Relaxed structures from a DFT study of As on N's site next to Li on Ga's site in GaN (P63mc)

They can include metastable forms and reference structures, such as a clean host or a free molecule. Learned potentials proposed many of the starting structures, and made any amorphous part.

A periodic cell (AsGa149LiN149), relaxed in r2SCAN:
300
Lattice="15.919 0 0 -7.9595 13.7863 0 0 0 15.5531" pbc="T T T"
Ga -0.007 1.827 0.002
Ga 3.177 1.836 0.004
Ga 12.74 1.847 0
Ga 1.619 4.538 0.009
Ga -1.588 4.581 0.008
Ga 7.964 4.6 -0.002
Ga 11.149 4.607 0.002
Ga -3.157 7.37 0.021
Ga 9.562 7.355 0.002
Ga -4.788 10.123 0.008
Ga 7.967 10.112 0
Ga -6.383 12.869 0.002
Ga -3.222 12.922 0.009
Ga 0.078 7.17 0.12
Ga -1.713 10.272 0.12
Li 2.307 10.525 0.319
N 9.546 1.84 1.947
N 6.365 7.35 1.947
N 4.753 10.1 1.935
N 3.162 12.855 1.935
N 6.353 12.861 1.949
N -0.01 1.83 1.955
N 3.173 1.834 1.957
N 6.358 1.842 1.953
N 12.726 1.831 1.95
N -1.601 4.582 1.96
N 1.59 4.574 1.963
N 4.773 4.588 1.953
N 7.958 4.597 1.952
N 11.141 4.596 1.954
N -0.009 7.293 2.044
N 3.176 7.332 1.953
N -3.184 7.354 1.971
N 9.549 7.354 1.954
N -4.793 10.111 1.96
N -1.65 10.135 2.044
N 1.557 10.092 2.03
N 7.947 10.108 1.95
N -6.382 12.865 1.955
N -3.205 12.879 1.963
N -0.023 12.874 1.953
Ga 1.583 0.916 2.596
Ga 4.767 0.928 2.6
Ga 7.952 0.924 2.586
Ga 11.13 0.91 2.584
Ga 14.317 0.911 2.592
Ga -0.006 3.666 2.6
Ga 3.186 3.667 2.6
Ga 6.366 3.677 2.592
Ga 9.548 3.676 2.591
Ga 12.725 3.666 2.596
Ga -1.615 6.408 2.634
Ga 1.607 6.404 2.631
Ga 4.774 6.427 2.586
Ga 7.956 6.434 2.591
Ga 11.137 6.432 2.597
Ga -3.219 9.186 2.634
Ga -0.021 9.181 2.6
Ga 3.154 9.166 2.59
Ga 6.352 9.187 2.584
Ga 9.536 9.19 2.596
Ga 1.554 11.938 2.59
Ga 4.757 11.939 2.578
Ga 7.946 11.946 2.592
Ga -4.79 11.951 2.6
Ga -1.611 11.979 2.631
N 1.586 0.918 4.549
N 7.954 0.926 4.541
N 11.137 0.918 4.536
N 14.32 0.916 4.544
N 6.366 3.678 4.545
N 9.549 3.677 4.544
N 12.728 3.671 4.548
N 4.777 6.428 4.541
N 7.957 6.434 4.544
N 11.136 6.431 4.55
N 3.181 9.181 4.549
N 6.362 9.189 4.536
N 9.542 9.19 4.548
N 4.768 11.945 4.531
N 7.951 11.947 4.544
N 1.58 11.953 4.549
N 4.77 0.923 4.551
N -0.006 3.671 4.552
N 3.183 3.672 4.551
N -1.61 6.421 4.576
N 1.594 6.421 4.572
N -3.205 9.185 4.576
N -0.024 9.179 4.564
N -4.785 11.948 4.552
N -1.604 11.959 4.572
Ga -0.007 1.833 5.187
Ga 3.178 1.837 5.19
Ga 6.364 1.841 5.185
Ga 9.547 1.839 5.18
Ga 12.728 1.833 5.183
Ga -1.599 4.583 5.197
Ga 1.589 4.583 5.195
Ga 4.775 4.594 5.185
Ga 7.957 4.596 5.184
Ga 11.138 4.594 5.188
Ga -3.197 7.347 5.204
Ga -0.008 7.344 5.19
Ga 3.188 7.345 5.186
Ga 6.364 7.352 5.18
Ga 9.546 7.352 5.188
Ga -4.792 10.113 5.197
Ga -1.605 10.111 5.19
Ga 1.58 10.105 5.165
Ga 4.77 10.109 5.172
Ga 7.95 10.109 5.183
Ga -6.378 12.867 5.187
Ga -3.198 12.874 5.195
Ga -0.007 12.878 5.186
Ga 3.178 12.866 5.172
Ga 6.358 12.864 5.179
N -0.003 1.836 7.139
N 3.18 1.838 7.141
N 6.365 1.841 7.138
N 9.55 1.842 7.133
N 12.734 1.84 7.135
N -1.594 4.59 7.146
N 1.59 4.587 7.143
N 4.776 4.594 7.138
N 7.959 4.597 7.137
N 11.143 4.597 7.141
N -0.001 7.348 7.143
N 3.189 7.345 7.132
N 6.369 7.353 7.133
N 9.551 7.354 7.141
N -4.783 10.114 7.146
N -1.599 10.114 7.143
N 1.593 10.112 7.125
N 4.782 10.114 7.122
N 7.959 10.111 7.135
N -6.373 12.868 7.139
N -3.194 12.873 7.143
N -0.006 12.878 7.132
N 3.189 12.874 7.122
N 6.366 12.868 7.132
N -3.189 7.352 7.15
Ga 3.193 9.188 7.746
Ga 1.592 11.961 7.746
Ga 1.588 0.919 7.779
Ga 4.774 0.924 7.779
Ga 7.958 0.926 7.776
Ga 11.142 0.922 7.771
Ga 14.324 0.918 7.775
Ga -0.002 3.672 7.783
Ga 3.185 3.675 7.779
Ga 6.368 3.678 7.777
Ga 9.551 3.678 7.777
Ga 12.733 3.676 7.781
Ga -1.596 6.43 7.775
Ga 1.596 6.428 7.766
Ga 4.779 6.432 7.776
Ga 7.959 6.435 7.777
Ga 11.14 6.434 7.785
Ga -3.19 9.192 7.775
Ga 0 9.193 7.759
Ga 6.368 9.191 7.771
Ga 9.548 9.192 7.781
Ga 4.774 11.949 7.767
Ga 7.955 11.949 7.775
Ga -4.782 11.951 7.783
Ga -1.596 11.958 7.766
N 1.591 0.92 9.731
N 4.776 0.925 9.73
N 7.96 0.929 9.726
N 11.146 0.93 9.723
N 14.327 0.921 9.728
N 0.001 3.677 9.734
N 3.188 3.677 9.73
N 6.371 3.68 9.729
N 9.555 3.683 9.73
N 12.738 3.683 9.734
N -1.593 6.434 9.727
N 1.603 6.428 9.715
N 4.783 6.433 9.726
N 7.965 6.437 9.73
N 11.149 6.439 9.738
N -3.185 9.193 9.727
N 0.01 9.198 9.716
N 3.211 9.182 9.688
N 6.377 9.191 9.723
N 9.557 9.193 9.734
N -4.776 11.951 9.734
N -1.593 11.964 9.715
N 1.597 11.979 9.688
N 4.777 11.951 9.718
N 7.96 11.95 9.728
Ga 0.011 7.344 10.327
Ga -1.596 10.127 10.327
Ga 1.636 10.137 10.277
Ga 0 1.839 10.37
Ga 3.183 1.84 10.368
Ga 6.369 1.843 10.369
Ga 9.552 1.844 10.365
Ga 12.738 1.843 10.366
Ga -1.588 4.599 10.373
Ga 1.596 4.594 10.367
Ga 4.779 4.597 10.369
Ga 7.962 4.599 10.368
Ga 11.146 4.6 10.372
Ga -3.177 7.359 10.374
Ga 3.19 7.355 10.358
Ga 6.372 7.354 10.365
Ga 9.555 7.355 10.372
Ga -4.772 10.114 10.373
Ga 4.784 10.112 10.356
Ga 7.964 10.112 10.366
Ga -6.369 12.87 10.37
Ga -3.184 12.875 10.367
Ga 0.003 12.874 10.358
Ga 3.188 12.877 10.356
Ga 6.367 12.869 10.364
N 1.677 10.161 12.191
N 0 1.84 12.323
N 3.181 1.839 12.319
N 6.369 1.843 12.321
N 9.553 1.847 12.318
N 12.742 1.851 12.319
N -1.582 4.611 12.329
N 1.595 4.592 12.319
N 4.779 4.597 12.321
N 7.964 4.6 12.321
N 11.151 4.606 12.326
N 0.021 7.35 12.283
N -3.165 7.366 12.334
N 3.186 7.352 12.307
N 6.374 7.352 12.318
N 9.563 7.356 12.326
N -4.759 10.114 12.329
N -1.585 10.133 12.283
N 4.796 10.114 12.305
N 7.973 10.112 12.319
N -6.368 12.869 12.323
N -3.187 12.875 12.319
N -0.001 12.872 12.307
N 3.196 12.885 12.305
N 6.37 12.871 12.318
Ga 0.081 9.24 12.715
Ga 11.147 0.93 12.946
Ga 6.377 9.191 12.946
Ga 4.775 11.949 12.947
Ga 1.592 0.921 12.961
Ga 4.776 0.927 12.957
Ga 7.962 0.921 12.96
Ga 14.327 0.921 12.957
Ga 0.006 3.677 12.963
Ga 3.189 3.675 12.957
Ga 6.372 3.681 12.961
Ga 9.556 3.684 12.96
Ga 12.743 3.687 12.958
Ga 1.605 6.429 12.961
Ga 4.777 6.438 12.96
Ga 7.967 6.437 12.96
Ga 11.158 6.444 12.966
Ga -1.566 6.453 12.963
Ga -3.155 9.207 12.963
Ga 3.194 9.2 12.952
Ga 9.563 9.195 12.958
Ga 7.959 11.95 12.957
Ga -4.774 11.956 12.963
Ga -1.591 11.965 12.961
Ga 1.603 11.955 12.952
N 1.586 0.917 14.915
N 4.764 0.949 14.909
N 7.953 0.94 14.912
N 14.32 0.915 14.912
N 11.146 0.951 14.901
N 0.001 3.664 14.919
N 3.202 3.654 14.909
N 6.376 3.683 14.913
N 9.56 3.691 14.913
N 12.739 3.685 14.913
N 1.641 6.343 14.915
N -1.564 6.44 14.927
N 4.789 6.42 14.912
N 7.975 6.437 14.913
N 11.17 6.451 14.922
N 3.235 9.149 14.872
N -3.166 9.215 14.927
N 6.395 9.181 14.901
N 9.56 9.193 14.913
N 4.765 11.944 14.907
N 7.951 11.947 14.912
N -4.788 11.958 14.919
N -1.647 12.039 14.915
N 1.579 12.017 14.872
As 0.365 9.403 15.037
Ga 9.543 1.851 15.546
Ga 6.373 7.342 15.546
Ga 3.189 7.355 15.544
Ga 4.807 10.088 15.526
Ga 0.003 12.873 15.544
Ga 3.178 12.908 15.526
Ga 6.356 12.863 15.549
Ga 6.365 1.848 15.551
Ga 4.781 4.591 15.551

A periodic cell (AsGa149LiN149, charge -1, net moment 1 μB), relaxed in r2SCAN:
300
Lattice="15.919 0 0 -7.9595 13.7863 0 0 0 15.5531" pbc="T T T"
Ga 3.181 1.837 0.002
Ga 12.736 1.837 0.002
Ga -1.617 4.543 -0.001
Ga 1.614 4.543 -0.001
Ga -0.001 7.128 0.027
Ga -4.835 10.116 -0.001
Ga 4.832 10.116 -0.001
Ga 7.958 10.112 0.002
Ga -1.788 10.223 0.027
Ga 1.785 10.223 0.027
Ga -3.219 12.914 -0.001
Ga 3.216 12.914 -0.001
N -0.001 1.834 1.953
N 3.18 1.837 1.957
N 6.365 1.84 1.953
N 9.551 1.84 1.953
N 12.736 1.837 1.957
N -1.597 4.582 1.958
N 1.594 4.582 1.958
N 4.775 4.594 1.953
N 7.958 4.596 1.954
N 11.141 4.594 1.953
N -0.001 7.319 1.97
N -3.186 7.352 1.953
N 3.183 7.352 1.953
N 6.368 7.353 1.953
N 9.548 7.353 1.953
N -4.791 10.114 1.958
N -1.623 10.127 1.97
N 1.62 10.127 1.97
N 4.788 10.114 1.958
N 7.958 10.113 1.957
N -6.373 12.87 1.953
N -3.196 12.877 1.958
N -0.001 12.869 1.954
N 3.193 12.877 1.958
N 6.37 12.87 1.953
Ga -0.001 9.191 2.538
Ga 1.589 0.919 2.594
Ga 4.773 0.925 2.596
Ga 7.958 0.922 2.587
Ga 11.144 0.925 2.596
Ga 14.327 0.919 2.594
Ga -0.001 3.67 2.593
Ga 3.186 3.672 2.596
Ga 6.367 3.677 2.591
Ga 9.549 3.677 2.591
Ga 12.73 3.672 2.596
Ga -1.606 6.421 2.599
Ga 1.603 6.421 2.599
Ga 4.777 6.432 2.587
Ga 7.958 6.433 2.591
Ga 11.14 6.432 2.587
Ga -3.203 9.187 2.599
Ga 3.2 9.187 2.599
Ga 6.372 9.19 2.596
Ga 9.544 9.19 2.596
Ga 7.958 11.95 2.594
Ga -4.782 11.951 2.593
Ga -1.599 11.966 2.599
Ga 1.596 11.966 2.599
Ga 4.78 11.951 2.593
N 1.59 0.919 4.547
N 4.775 0.922 4.548
N 7.958 0.923 4.541
N 11.142 0.922 4.548
N 14.326 0.919 4.547
N -0.001 3.674 4.545
N 3.185 3.675 4.548
N 6.367 3.677 4.545
N 9.549 3.677 4.545
N 12.731 3.675 4.548
N -1.596 6.43 4.549
N 1.594 6.43 4.549
N 4.778 6.432 4.541
N 7.958 6.433 4.545
N 11.139 6.432 4.541
N -3.19 9.19 4.549
N -0.001 9.191 4.51
N 3.187 9.19 4.549
N 6.369 9.189 4.548
N 9.548 9.189 4.548
N -4.78 11.95 4.545
N 4.777 11.95 4.545
N 7.958 11.949 4.547
N -1.595 11.953 4.549
N 1.592 11.953 4.549
Ga -0.001 1.838 5.188
Ga 3.182 1.838 5.188
Ga 6.367 1.839 5.185
Ga 9.549 1.839 5.185
Ga 12.734 1.838 5.188
Ga -1.593 4.592 5.185
Ga 1.591 4.592 5.185
Ga 4.776 4.596 5.185
Ga 7.958 4.596 5.185
Ga 11.141 4.596 5.185
Ga -3.19 7.35 5.181
Ga -0.001 7.359 5.175
Ga 3.187 7.35 5.181
Ga 6.367 7.351 5.185
Ga 9.55 7.351 5.185
Ga -4.78 10.112 5.185
Ga -1.588 10.107 5.175
Ga 1.585 10.107 5.175
Ga 4.778 10.112 5.185
Ga 7.958 10.11 5.188
Ga -6.37 12.868 5.188
Ga -3.188 12.869 5.185
Ga -0.001 12.873 5.181
Ga 3.186 12.869 5.185
Ga 6.367 12.868 5.188
N -0.001 1.838 7.138
N 3.182 1.838 7.138
N 6.367 1.839 7.137
N 9.549 1.839 7.137
N 12.734 1.838 7.138
N -1.593 4.591 7.132
N 1.591 4.591 7.132
N 4.775 4.596 7.137
N 7.958 4.596 7.137
N 11.141 4.596 7.137
N -3.19 7.35 7.127
N -0.001 7.357 7.13
N 3.187 7.35 7.127
N 6.367 7.352 7.137
N 9.55 7.352 7.137
N -4.781 10.112 7.132
N -1.59 10.108 7.13
N 1.587 10.108 7.13
N 4.778 10.113 7.132
N 7.958 10.111 7.138
N -6.37 12.868 7.138
N -3.189 12.87 7.132
N -0.001 12.873 7.127
N 3.186 12.87 7.132
N 6.367 12.868 7.138
Ga 1.591 0.919 7.779
Ga 4.775 0.919 7.778
Ga 7.958 0.919 7.78
Ga 11.142 0.919 7.778
Ga 14.326 0.919 7.779
Ga -0.001 3.677 7.779
Ga 3.183 3.677 7.778
Ga 6.366 3.676 7.779
Ga 9.55 3.676 7.779
Ga 12.734 3.677 7.778
Ga -1.597 6.432 7.765
Ga 1.594 6.432 7.765
Ga 4.774 6.434 7.78
Ga 7.958 6.434 7.779
Ga 11.142 6.434 7.78
Ga -3.188 9.189 7.765
Ga -0.001 9.191 7.799
Ga 3.185 9.189 7.765
Ga 6.366 9.191 7.778
Ga 9.55 9.191 7.778
Ga -4.777 11.948 7.779
Ga 4.774 11.948 7.779
Ga 7.958 11.948 7.779
Ga -1.593 11.952 7.765
Ga 1.59 11.952 7.765
N 1.59 0.919 9.729
N 4.774 0.923 9.726
N 7.958 0.922 9.73
N 11.142 0.923 9.726
N 14.326 0.919 9.729
N -0.001 3.676 9.728
N 3.186 3.674 9.726
N 6.367 3.677 9.729
N 9.549 3.677 9.729
N 12.731 3.674 9.726
N -1.609 6.422 9.704
N 1.606 6.422 9.704
N 4.776 6.433 9.73
N 7.958 6.433 9.729
N 11.14 6.433 9.73
N -3.203 9.183 9.704
N 3.2 9.183 9.704
N 6.37 9.189 9.726
N 9.547 9.189 9.726
N -4.777 11.948 9.728
N 4.774 11.948 9.728
N 7.958 11.949 9.729
N -1.595 11.968 9.704
N 1.592 11.968 9.704
N -0.001 9.191 9.757
Ga -0.001 1.84 10.37
Ga 3.183 1.839 10.368
Ga 6.367 1.838 10.37
Ga 9.55 1.838 10.37
Ga 12.733 1.839 10.368
Ga -1.596 4.595 10.373
Ga 1.593 4.595 10.373
Ga 4.774 4.596 10.37
Ga 7.958 4.596 10.369
Ga 11.142 4.596 10.37
Ga -0.001 7.31 10.359
Ga -3.181 7.355 10.371
Ga 3.179 7.355 10.371
Ga 6.366 7.353 10.37
Ga 9.551 7.353 10.37
Ga -4.779 10.108 10.373
Ga -1.63 10.132 10.359
Ga 1.628 10.132 10.359
Ga 4.776 10.108 10.373
Ga 7.958 10.109 10.368
Ga -6.368 12.867 10.37
Ga -3.184 12.87 10.373
Ga -0.001 12.863 10.371
Ga 3.181 12.87 10.373
Ga 6.365 12.867 10.37
Li -0.001 9.191 12.212
N -0.001 1.835 12.321
N 3.181 1.838 12.317
N 6.368 1.842 12.322
N 9.549 1.842 12.322
N 12.735 1.838 12.317
N -1.608 4.571 12.319
N 1.605 4.571 12.319
N 4.778 4.595 12.322
N 7.958 4.596 12.321
N 11.138 4.595 12.322
N -0.001 7.225 12.259
N 6.369 7.35 12.322
N 9.548 7.35 12.322
N -3.187 7.352 12.324
N 3.184 7.352 12.324
N -4.805 10.11 12.319
N 4.803 10.11 12.319
N 7.958 10.111 12.317
N -1.704 10.174 12.259
N 1.702 10.174 12.259
N -6.372 12.869 12.321
N -3.199 12.892 12.319
N -0.001 12.87 12.324
N 3.196 12.892 12.319
N 6.37 12.869 12.321
Ga -1.573 6.436 12.948
Ga 1.571 6.436 12.948
Ga -3.173 9.207 12.948
Ga 3.171 9.207 12.948
Ga -1.601 11.93 12.948
Ga 1.599 11.93 12.948
Ga 1.592 0.92 12.956
Ga 4.772 0.925 12.957
Ga 7.958 0.912 12.96
Ga 11.145 0.925 12.957
Ga 14.325 0.92 12.956
Ga -0.001 3.68 12.952
Ga 3.186 3.671 12.957
Ga 6.368 3.677 12.96
Ga 9.549 3.677 12.96
Ga 12.73 3.671 12.957
Ga 4.768 6.437 12.96
Ga 7.958 6.432 12.96
Ga 11.148 6.437 12.96
Ga 6.373 9.19 12.957
Ga 9.544 9.19 12.957
Ga -4.774 11.947 12.952
Ga 4.771 11.947 12.952
Ga 7.958 11.947 12.956
As -0.001 9.191 14.588
N 1.59 0.919 14.913
N 4.766 0.948 14.911
N 7.958 0.927 14.916
N 11.151 0.948 14.911
N 14.326 0.919 14.913
N -0.001 3.66 14.914
N 3.203 3.655 14.911
N 6.37 3.679 14.914
N 9.546 3.679 14.914
N 12.713 3.655 14.911
N -1.642 6.348 14.915
N 1.639 6.348 14.915
N 4.781 6.43 14.916
N 7.958 6.429 14.914
N 11.135 6.43 14.916
N -3.284 9.192 14.915
N 3.281 9.192 14.915
N 6.395 9.184 14.911
N 9.521 9.184 14.911
N 7.958 11.948 14.913
N -4.791 11.957 14.914
N -1.644 12.033 14.915
N 1.641 12.033 14.915
N 4.789 11.957 14.914
Ga -0.001 1.83 15.55
Ga 6.367 1.842 15.549
Ga 9.549 1.842 15.549
Ga 4.778 4.594 15.549
Ga 11.138 4.595 15.549
Ga -3.185 7.353 15.545
Ga 3.182 7.353 15.545
Ga 6.369 7.35 15.549
Ga 9.547 7.35 15.549
Ga -6.376 12.872 15.55
Ga -0.001 12.867 15.545
Ga 6.374 12.872 15.55
Ga 7.958 4.596 15.551

A periodic cell (AsGa149LiN149, charge -2), relaxed in r2SCAN:
300
Lattice="15.919 0 0 -7.9595 13.7863 0 0 0 15.5531" pbc="T T T"
Ga 3.181 1.838 0
Ga 12.735 1.838 0
Ga 7.958 10.112 0
Ga -0.001 7.186 0.054
Ga -1.738 10.194 0.054
Ga 1.735 10.194 0.054
N -0.001 1.833 1.953
N 3.179 1.837 1.957
N 6.365 1.841 1.952
N 9.552 1.841 1.952
N 12.737 1.837 1.957
N -1.598 4.579 1.957
N 1.595 4.579 1.957
N 4.776 4.593 1.952
N 7.958 4.596 1.954
N 11.141 4.593 1.952
N -0.001 7.304 2.007
N -3.186 7.352 1.954
N 3.184 7.352 1.954
N 6.369 7.353 1.952
N 9.547 7.353 1.952
N -4.794 10.114 1.957
N -1.635 10.134 2.007
N 1.633 10.134 2.007
N 4.791 10.114 1.957
N 7.958 10.114 1.957
N -6.373 12.87 1.953
N -3.197 12.88 1.957
N -0.001 12.869 1.954
N 3.194 12.88 1.957
N 6.371 12.87 1.953
Ga -0.001 9.191 2.526
Ga 1.589 0.919 2.593
Ga 4.772 0.924 2.593
Ga 7.958 0.92 2.583
Ga 11.144 0.924 2.593
Ga 14.327 0.919 2.593
Ga -0.001 3.672 2.59
Ga 3.186 3.672 2.593
Ga 6.366 3.677 2.59
Ga 9.55 3.677 2.59
Ga 12.731 3.672 2.593
Ga -1.606 6.418 2.604
Ga 1.603 6.418 2.604
Ga 4.775 6.434 2.583
Ga 7.958 6.434 2.59
Ga 11.142 6.434 2.583
Ga -3.205 9.188 2.604
Ga 3.202 9.188 2.604
Ga 6.372 9.19 2.593
Ga 9.545 9.19 2.593
Ga 7.958 11.95 2.593
Ga -4.781 11.951 2.59
Ga -1.6 11.967 2.604
Ga 1.598 11.967 2.604
Ga 4.778 11.951 2.59
N 1.59 0.919 4.547
N 4.774 0.924 4.546
N 7.958 0.927 4.538
N 11.142 0.924 4.546
N 14.326 0.919 4.547
N -0.001 3.672 4.543
N 3.186 3.674 4.546
N 6.367 3.677 4.545
N 9.549 3.677 4.545
N 12.73 3.674 4.546
N 4.781 6.43 4.538
N 7.958 6.433 4.545
N 11.135 6.43 4.538
N -0.001 9.191 4.51
N 6.371 9.189 4.546
N 9.546 9.189 4.546
N 7.958 11.949 4.547
N -4.781 11.951 4.543
N 4.778 11.951 4.543
N -1.602 6.426 4.553
N 1.599 6.426 4.553
N -3.196 9.188 4.553
N 3.194 9.188 4.553
N -1.596 11.96 4.553
N 1.593 11.96 4.553
Ga -0.001 1.838 5.188
Ga 3.183 1.839 5.188
Ga 6.367 1.839 5.185
Ga 9.549 1.839 5.185
Ga 12.734 1.839 5.188
Ga -1.594 4.59 5.184
Ga 1.591 4.59 5.184
Ga 4.776 4.596 5.185
Ga 7.958 4.596 5.185
Ga 11.141 4.596 5.185
Ga -3.193 7.349 5.18
Ga 3.19 7.349 5.18
Ga -0.001 7.359 5.165
Ga 6.367 7.352 5.185
Ga 9.55 7.352 5.185
Ga -4.782 10.113 5.184
Ga -1.588 10.107 5.165
Ga 1.585 10.107 5.165
Ga 4.78 10.113 5.184
Ga 7.958 10.11 5.188
Ga -6.369 12.868 5.188
Ga -3.19 12.871 5.184
Ga -0.001 12.876 5.18
Ga 3.187 12.871 5.184
Ga 6.367 12.868 5.188
N -0.001 1.837 7.139
N 3.182 1.838 7.138
N 6.366 1.84 7.136
N 9.55 1.84 7.136
N 12.734 1.838 7.138
N -1.593 4.586 7.129
N 1.591 4.586 7.129
N 4.776 4.595 7.136
N 7.958 4.596 7.137
N 11.141 4.595 7.136
N -3.194 7.348 7.12
N 3.192 7.348 7.12
N -0.001 7.352 7.118
N 6.367 7.352 7.136
N 9.549 7.352 7.136
N -4.785 10.115 7.129
N -1.594 10.11 7.118
N 1.591 10.11 7.118
N 4.783 10.115 7.129
N 7.958 10.111 7.138
N -6.37 12.868 7.139
N -3.193 12.872 7.129
N -0.001 12.878 7.12
N 3.191 12.872 7.129
N 6.367 12.868 7.139
Ga 1.591 0.919 7.781
Ga 4.774 0.918 7.78
Ga 7.958 0.918 7.782
Ga 11.142 0.918 7.78
Ga 14.326 0.919 7.781
Ga -0.001 3.678 7.781
Ga 3.182 3.677 7.78
Ga 6.366 3.676 7.78
Ga 9.551 3.676 7.78
Ga 12.735 3.677 7.78
Ga -1.598 6.432 7.755
Ga 1.596 6.432 7.755
Ga 4.773 6.434 7.782
Ga 7.958 6.435 7.78
Ga 11.143 6.434 7.782
Ga -3.189 9.187 7.755
Ga -0.001 9.191 7.78
Ga 3.187 9.187 7.755
Ga 6.365 9.191 7.78
Ga 9.551 9.191 7.78
Ga -4.776 11.948 7.781
Ga 4.773 11.948 7.781
Ga 7.958 11.948 7.781
Ga -1.592 11.954 7.755
Ga 1.59 11.954 7.755
N 1.59 0.919 9.73
N 4.774 0.923 9.727
N 7.958 0.924 9.73
N 11.143 0.923 9.727
N 14.326 0.919 9.73
N -0.001 3.678 9.729
N 3.185 3.674 9.727
N 6.367 3.677 9.73
N 9.55 3.677 9.73
N 12.731 3.674 9.727
N -1.617 6.42 9.686
N 1.614 6.42 9.686
N 4.778 6.432 9.73
N 7.958 6.433 9.73
N 11.138 6.432 9.73
N -3.209 9.178 9.686
N -0.001 9.191 9.722
N 3.206 9.178 9.686
N 6.37 9.19 9.727
N 9.547 9.19 9.727
N -4.776 11.948 9.729
N 4.773 11.948 9.729
N 7.958 11.949 9.73
N -1.594 11.976 9.686
N 1.591 11.976 9.686
Ga -0.001 7.313 10.339
Ga -1.628 10.13 10.339
Ga 1.625 10.13 10.339
Ga -0.001 1.842 10.372
Ga 3.184 1.839 10.371
Ga 6.367 1.836 10.372
Ga 9.55 1.836 10.372
Ga 12.732 1.839 10.371
Ga -1.595 4.604 10.377
Ga 1.592 4.604 10.377
Ga 4.773 4.597 10.372
Ga 7.958 4.596 10.37
Ga 11.143 4.597 10.372
Ga -3.177 7.358 10.368
Ga 3.174 7.358 10.368
Ga 6.364 7.354 10.372
Ga 9.552 7.354 10.372
Ga -4.771 10.105 10.377
Ga 4.768 10.105 10.377
Ga 7.958 10.109 10.371
Ga -6.366 12.865 10.372
Ga -3.177 12.865 10.377
Ga -0.001 12.858 10.368
Ga 3.175 12.865 10.377
Ga 6.363 12.865 10.372
N -0.001 7.187 12.203
N -1.737 10.193 12.203
N 1.734 10.193 12.203
N -0.001 1.835 12.322
N 3.182 1.838 12.319
N 6.369 1.843 12.324
N 9.548 1.843 12.324
N 12.734 1.838 12.319
N -1.611 4.57 12.321
N 1.609 4.57 12.321
N 4.779 4.596 12.324
N 7.958 4.596 12.321
N 11.137 4.596 12.324
N 6.369 7.349 12.324
N 9.548 7.349 12.324
N -3.185 7.353 12.32
N 3.182 7.353 12.32
Li -0.001 9.191 12.317
N -4.808 10.107 12.321
N 4.806 10.107 12.321
N 7.958 10.111 12.319
N -6.372 12.869 12.322
N -3.198 12.896 12.321
N -0.001 12.867 12.32
N 3.196 12.896 12.321
N 6.369 12.869 12.322
Ga -1.556 6.45 12.945
Ga 1.554 6.45 12.945
Ga -3.153 9.215 12.945
Ga 3.15 9.215 12.945
Ga -1.598 11.908 12.945
Ga 1.595 11.909 12.945
Ga 1.592 0.92 12.956
Ga 4.772 0.923 12.958
Ga 7.958 0.904 12.959
Ga 11.144 0.923 12.958
Ga 14.324 0.92 12.956
Ga -0.001 3.686 12.95
Ga 3.185 3.673 12.958
Ga 6.367 3.677 12.96
Ga 9.549 3.677 12.96
Ga 12.732 3.673 12.958
Ga 4.761 6.441 12.959
Ga 7.958 6.433 12.96
Ga 11.155 6.441 12.959
Ga 6.37 9.191 12.958
Ga 9.546 9.191 12.958
Ga -4.769 11.944 12.95
Ga 4.766 11.944 12.95
Ga 7.958 11.947 12.956
As -0.001 9.191 14.573
N 1.59 0.919 14.913
N 4.765 0.946 14.913
N 7.958 0.924 14.916
N 11.151 0.946 14.913
N 14.326 0.919 14.913
N -0.001 3.66 14.914
N 3.201 3.655 14.913
N 6.37 3.679 14.915
N 9.546 3.679 14.915
N 12.715 3.655 14.913
N -1.632 6.354 14.916
N 1.63 6.354 14.916
N 4.779 6.431 14.916
N 7.958 6.43 14.915
N 11.138 6.431 14.916
N -3.274 9.197 14.916
N 3.271 9.197 14.916
N 6.394 9.185 14.913
N 9.522 9.185 14.913
N 7.958 11.949 14.913
N -4.792 11.957 14.914
N -1.643 12.022 14.916
N 1.64 12.022 14.916
N 4.789 11.957 14.914
Ga -0.001 1.832 15.548
Ga 6.368 1.839 15.547
Ga 9.549 1.839 15.547
Ga -1.613 4.555 15.548
Ga 1.61 4.555 15.548
Ga 4.775 4.597 15.547
Ga 11.141 4.597 15.547
Ga -3.173 7.36 15.538
Ga 3.171 7.36 15.538
Ga 6.366 7.351 15.547
Ga 9.55 7.351 15.547
Ga -4.822 10.114 15.548
Ga 4.819 10.114 15.548
Ga -6.374 12.87 15.548
Ga -3.211 12.905 15.548
Ga -0.001 12.854 15.538
Ga 3.208 12.905 15.548
Ga 6.371 12.87 15.548
Ga 7.958 4.596 15.55
